{"formula": "clean (110)-oriented GaAs surface", "case": "neutral Sn atom on Ga's site, 1.35 nm² slab cell", "xc": "rev-vdW-DF2//r2SCAN+rVV10", "remark": "r2SCAN+rVV10 missed its lab check", "ΔE_seg from layer 6 to the surface layer, negative when the atom prefers the surface layer [eV]": -0.99, "E_seg (layer 6 → layer 2), negative if favorable [eV]": -0.36, "6th-to-3rd-layer segregation energy, negative when segregation is favoured [eV]": -0.21, "E_seg(6→4), negative = favourable [eV]": -0.12}